interstitial H in amorphous In-Ga-Zn oxide (In:Ga:Zn = 1:4:1), 174-atom sample no. 6; HSE06 (relaxed in HSE06) + transition-state theory with r2SCAN prefactors (remark: a learned potential made the glass; the activation energy is too high, to judge by measurements); common logarithm of the defect's diffusion coefficient in cm² s⁻¹, charge state +1, 100 °C -21.0; common logarithm of the defect's diffusion coefficient in cm² s⁻¹, charge state +1, 200 °C -16.7; common logarithm of the defect's diffusion coefficient in cm² s⁻¹, charge state +1, 300 °C -14.0; common logarithm of the defect's diffusion coefficient in cm² s⁻¹, charge state +1, 400 °C -12.0
wurtzite AlN (space group P63mc), interstitial H, charge -1, C3v symmetry, local vibrational mode: the highest of 2, 2-fold degenerate; HSE06 at r2SCAN's lattice; vibrational frequency in the harmonic approximation 1689 1/cm
unsupported (111) nanosheet comprising 8 cationic layers of orthorhombic Pca21-HfO2, polar axis [001], positive face: F⁻ added, negative face: O → F, 1 each per 45 Å²; r2SCAN on r2SCAN+rVV10 geometries (remark: not checked against measurements); γ_surf (mean of both faces, relative to the crystal and free HF and H2O at 0 K) 0.88 J/m2; total energy referenced to the monoclinic (P21/c) bulk crystal and isolated HF and H2O at T = 0 K 215.8 meV per cation; energy of the parent bulk crystal relative to the bulk monoclinic (P21/c) phase 61.7 meV per cation; ΔE per added surface charge pair vs. the bare slab (HF consumed, H2O released, ΔE < 0 is favorable) -4.095 eV; vacuum-level shift on going from the negatively to the positively polarised face 0.86 eV
O_i in a-In-Ga-Zn-O (In:Ga:Zn = 4:2:3), EF = E_CBM, μ = ½E(O2); r2SCAN (remark: a learned potential made the glass; not checked against measurements, and a related check on crystals missed); SD of E_form over sites (charge state 0) 0.15 eV; SD of E_form over sites (charge state -2) 0.49 eV
hexagonal lanthanum(III) oxide, O vacancy, at the O site with 4 La neighbors (average distance 2.39 Å), spin moment 0 μB in the +2 charge state and 1 μB in the +1 charge state, with the +1 charge state in a metastable structure; r2SCAN (remark: this method missed its lab check); double donor level (+2/+1) above Ev 3.02 eV; double donor level (+2/+1) below Ec 1.21 eV
amorphous In-Ga mixed oxide with a molar In-to-Ga ratio of 1:1, O atom (bonded to 3 In and 1 Ga at 1.86 to 2.31 Å), pristine structure from quench run 3; HSE06 on r2SCAN geometries (remark: such values missed their lab check; a learned potential made the glass); C_Q(¹⁷O) -2.13 MHz
the reaction Rh(C2H4)(acac)* → Rh(C2H4)* + acac* on Rh(211), acac: acetylacetonate; optB88-vdW//rev-vdW-DF2 (remark: the same calculation in rev-vdW-DF2 missed its lab check); barrier height from the adsorbed reactant to the transition state 0.32 eV
an isolated pair of neutral Al and S atoms, lowest electronic state found, spin-unrestricted; scalar-relativistic r2SCAN; net number of unpaired spins at a separation of 0.45 Å 1; net number of unpaired spins at a separation of 0.5 Å 1; net number of unpaired spins at a separation of 0.6 Å 1; net number of unpaired spins at a separation of 0.7 Å 1; net number of unpaired spins at a separation of 0.8 Å 1; net number of unpaired spins at a separation of 0.9 Å 1
dried a-SiO2 slab with a free OH coverage of 1.4 nm⁻² and strained Si exposed at the surface, C atom (bonded to 3 H and C; one of 3 alike) of intact adsorbed tBuCOOH, surface coverage 0.69 nm⁻²; r2SCAN on r2SCAN+rVV10 geometries (remark: one small patch, and a learned potential made the glass; the surface is metastable, as it has a lower form; at best metastable, as a reacted form is lower); atoms-in-molecules (AIM) charge on C in the ground state 0.03 e; q_Bader(C) with the core hole (hole charge included) -1.10 e; change in adsorbate Bader electron population from the ground state to the core-hole state (overestimates electron transfer) 0.07; peak-to-peak variation of the initial-state carbon 1s shift among like atoms 0.23 eV
dimerized Si(100) (2×1) with a single Br chemisorbed on every dimer atom, one impact of a neutral 15 eV Ar atom, incident along the normal, aimed at a point 0.1 Å from the middle of the widest gap between the top atoms, on a line that passes 1.90 Å from Si 1.2 Å below the top and 0.15 Å from Si 2.5 Å below the top, slab at 0 K, depths below the host's highest atom, negative above it; r2SCAN molecular dynamics (remark: the total energy wasn't well conserved; one trajectory, not a mean); potential energy change ΔV at 661.5 fs along the trajectory 5.50 eV
pristine Cu(111), reaction HfCp(NMe2)3 → Hf(C5H5)(NMe2)2* + NMe2* (HfCp(NMe2)3 = (cyclopentadienyl)tris(dimethylamido)hafnium) at a full inhibitor layer of hexanethiol (bound by HexSH → C6H13S* + ½ H2; 6.1 per nm²), less one molecule per cell,, surface cell area 1.48 nm²; rev-vdW-DF2//r2SCAN+rVV10 (remark: not checked against measurements; a lower path may exist; a surface atom is drawn up, over an unknown barrier; from a constrained structure, not a true saddle; the inhibitors move aside, over an unknown barrier); transition-state energy referenced to the reactants at infinite separation 7.36 eV; activation energy Ea referenced to the adsorbed state 7.89 eV; shift of the transition-state energy by the inhibitor, inhibited less uninhibited surface, each at its best site 7.56 eV
gaseous GaI2, name: gallium diiodide; PBE0-D3(BJ)//ωB97X-D3(BJ) (remark: not checked against measurements); vertical ionization energy 8.21 eV; IE_ad 7.43 eV; adiabatic electron affinity EA_ad 3.07 eV